Mo-Ag compound Mo7Ag (#123), neutral Mo_{Ag}, Mo-rich limit, 32-atom supercell
functional: r2SCAN
formation enthalpy: -0.07 eV

Ti2Hf2CN3 (#123), neutral Vac_{N} (next to 4 Hf and 2 Ti), 32-atom supercell, referenced to the pure elements
functional: PET-MAD-S 1.6 (machine-learned potential)
formation enthalpy: 3.48 eV

indium aluminum antimonide (In4Al3Sb7) (#8), neutral Vac_{Al} (site 3 of 3), 42-atom supercell, referenced to the pure elements
functional: r2SCAN+rVV10
remark: doubtful: it includes the strain energy of another functional's geometry
formation enthalpy: 2.69 eV

Nb-W-Mo compound NbW6Mo (#123), neutral Vac_{Mo}, 32-atom supercell, referenced to the pure elements
functional: r2SCAN+D3(BJ)+SOC
formation enthalpy: 4.24 eV

Ni-Au-In compound NiAu2In (#123), neutral Ni_{In}, 32-atom supercell, referenced to the pure elements
functional: HSE06
remark: doubtful: it includes the strain energy of another functional's geometry
formation enthalpy: 1.09 eV

Sr3Cu2Fe2As4 (P-3m1), neutral Sr vacancy (next to 6 As, 3 Cu and 3 Fe), 33-atom cell, from the pure elements
functional: BEEF-vdW
remark: doubtful: it includes the strain energy of another functional's geometry
formation enthalpy: 3.04 eV

Si8C7Ge (#38), neutral Ge_{Si} (site 1 of 4), 32-atom supercell, referenced to the pure elements
functional: HSE06
remark: doubtful: it includes the strain energy of another functional's geometry
formation enthalpy: 0.94 eV

K2Li3I5 (C2/m), neutral Li vacancy (4-fold site), 30-atom cell, from the pure elements
functional: r2SCAN
formation enthalpy: 3.73 eV

In4S2Se3Te, neutral Vac_{Se} (site 2 of 3) in a sheet, 20-atom supercell, referenced to the pure elements
functional: HSE06
formation enthalpy: 1.58 eV

strontium nickel silicide (SrNiSi) (#129), neutral Ni_{i}, 24-atom supercell, referenced to the pure elements
functional: PET-OMat-S (machine-learned potential)
formation enthalpy: 0.52 eV

magnesium cadmium mercury telluride (Mg3Cd2HgTe6) (#8), neutral Mg_{Cd} (site 2 of 2), 36-atom supercell, referenced to the pure elements
functional: N12
formation enthalpy: -0.54 eV

potassium hexafluoropalladate(IV) (#164), neutral Vac_{K}, 27-atom supercell, referenced to the pure elements
functional: PBEsol
formation enthalpy: 6.02 eV

Nb8As3P5 (#38), neutral Vac_{Nb} (site 6 of 6), 32-atom supercell, referenced to the pure elements
functional: LDA
remark: doubtful: it includes the strain energy of another functional's geometry
formation enthalpy: 4.41 eV

zinc bismuth manganese oxide (ZnBi2MnO6) (#146), neutral Zn_{Bi} (site 1 of 2), 30-atom supercell, referenced to the pure elements
functional: PBEsol
formation enthalpy: 1.10 eV

TiNiSi-type NiMnGe, neutral Ge_{Mn}, 24-atom supercell, referenced to the pure elements
functional: MACE-MPA-0 (machine-learned potential)
formation enthalpy: 1.60 eV

AlIn6P5Sb2 (#1), neutral O_{i}, 28-atom supercell, referenced to the pure elements
functional: r2SCAN+D3(BJ)
formation enthalpy: -2.71 eV

zinc gallium selenide (Zn3Ga2Se6) (#146), neutral Vac_{Ga} (site 1 of 2), 44-atom supercell, referenced to the pure elements
functional: r2SCAN+D4
formation enthalpy: 4.62 eV

MnFe3Ni4 (P2/m), neutral Mn-on-Ni antisite (next to 8 Fe and 4 Ni), 32-atom cell, from the pure elements
functional: r2SCAN
formation enthalpy: 0.73 eV

GaIn3N2As2 (#38), neutral Vac_{As}, 32-atom supercell, referenced to the pure elements
functional: r2SCAN+SOC
remark: doubtful: it includes the strain energy of another functional's geometry
formation enthalpy: 0.73 eV

Ga2In2As3Sb (#25), neutral Sb_{Ga} (next to 2 As and 2 Sb), 32-atom supercell, referenced to the pure elements
functional: r2SCAN
formation enthalpy: 1.73 eV

Ga4NP2Sb (#156), neutral Vac_{Ga} (next to 3 P), 32-atom supercell, referenced to the pure elements
functional: LDA
remark: doubtful: it includes the strain energy of another functional's geometry
formation enthalpy: 1.08 eV

Sr-La-Rh compound SrLa2Rh9 (#166), neutral Vac_{La}, 36-atom supercell, referenced to the pure elements
functional: r2SCAN+D3(BJ)-ATM+SOC
remark: doubtful: it includes the strain energy of another functional's geometry
formation enthalpy: 4.65 eV

SrPdMnGe2 (I-4m2), neutral Pd vacancy, 25-atom cell, from the pure elements
functional: vdW-DF-C09
remark: doubtful: it includes the strain energy of another functional's geometry
formation enthalpy: 2.00 eV

SnGeSe4 (#7), neutral Vac_{Se} (site 3 of 4), 36-atom supercell, referenced to the pure elements
functional: r2SCAN
formation enthalpy: 1.28 eV

Sr-Ag-Ga compound Sr2Ag5Ga3 (#115), neutral Ga_{Ag} (site 2 of 4), 30-atom supercell, referenced to the pure elements
functional: PET-OMAD-S (machine-learned potential)
formation enthalpy: -0.40 eV

Mg2Au3Ag4 (C2/m), neutral Mg interstitial, 36-atom cell, from the pure elements
functional: PET-OMat-S (machine-learned potential)
remark: doubtful: a label or description may not fit the structure that was computed
formation enthalpy: 1.42 eV

MnNi2Zn (Fm-3m), neutral Ni-on-Mn antisite, 32-atom cell, from the pure elements
functional: r2SCAN+rVV10
formation enthalpy: 1.03 eV

lanthanum rhodium antimonide (LaRhSb2) (#12), neutral Sb_{i}, 32-atom supercell, referenced to the pure elements
functional: HSE06
remark: doubtful: it includes the strain energy of another functional's geometry
formation enthalpy: 1.14 eV

La2PdSi3 (Fmmm), neutral Pd vacancy, 24-atom cell, from the pure elements
functional: TM
remark: doubtful: it includes the strain energy of another functional's geometry
formation enthalpy: 2.25 eV

Al7As4Sb3 (#44), neutral Al_{As} (site 2 of 2), 28-atom supercell, referenced to the pure elements
functional: LAK
remark: doubtful: it includes the strain energy of another functional's geometry
formation enthalpy: 3.78 eV

Ti2PtAl3 (Cmmm), neutral Pt vacancy, 36-atom cell, from the pure elements
functional: AM05
remark: doubtful: it includes the strain energy of another functional's geometry
formation enthalpy: 3.93 eV

ZnCd5S3Se3 (#6), neutral Cd_{i}, 24-atom supercell, referenced to the pure elements
functional: r2SCAN
formation enthalpy: 2.72 eV